Simulation summary

With DFT-PBEsol, we obtain for Mn2PI (P3m1) (remark: not the ground state) an atomic volume of 22.7 Å³ per atom.